Formula	Space group	System	Theory	Remark	Result
TaAu2Cu	-	(110) film, about 8 Å thick, with Li for the outermost Au	HSE06	-	calculated band gap 0.0 eV
monoclinic ScWN3 (scandium tungsten nitride)	P2_1/m	-	MACE-MPA-0 (machine-learned potential)	-	bulk modulus 103 GPa
Sc2GaAlN4	Pm	neutral Al-on-Sc antisite (site 1 of 2), 32-atom cell, from the pure elements	LDA	doubtful: it includes the strain energy of another functional's geometry	formation energy 0.9 eV
orthorhombic ordered LaZn2Sn0.5Ge1.5	C222	aluminum at the germanium position (4-fold site), 1 in 9	HSE06	-	density of states within about 0.4 eV of the Fermi level 0.323 states/eV per atom
tetragonal Ir3Si (iridium silicide)	I4/mcm	cadmium at the iridium position (12-fold site), 16.7% Cd	MS-PBEl	-	density of states within about 0.4 eV of the Fermi level 0.475 states/eV per atom
orthorhombic Sc-Pt-Pd-Ga compound Sc2PtPdGa4	Amm2	(010) face, 6.3 Å film	HSE06	-	density of states within about 0.2 eV of the Fermi level 0.525 states/eV per atom
cubic Mg-Zr-Co compound MgZrCo2	Fm-3m	(110) face, 4.3 Å film	r²SCAN+rVV10	-	surface energy 2.1 J/m2
Sc3In2Al2N7	R-3m	Zn substituting for In, 16.7% Zn	optPBE-vdW	doubtful	net spin moment of the cell 0.368 μB; largest spin moment on one atom 0.045 μB
orthorhombic ordered GaTe0.25Se0.75	Pmn2_1	germanium at the gallium position (site 3 of 4), 1 in 16	rVV10	doubtful: the moment doesn't fit the electron count, so bands are partly filled on this k-mesh	net spin moment of the cell 0.555 μB; largest spin moment on one atom 0.080 μB
rhombohedral CdGaAsS	R3m	-	HSE06	-	volume 24 Å³/atom
cubic BaAgSi (barium silver silicide)	P2_13	(001) face, 13.6 Å film	PBEsol	-	density of states within about 0.2 eV of the Fermi level 0.573 states/eV per atom
tetragonal Hf-Co-Zn compound Hf5CoZn4	P4/mmm	-	PBEsol	-	density of states within about 0.2 eV of the Fermi level 0.474 states/eV per atom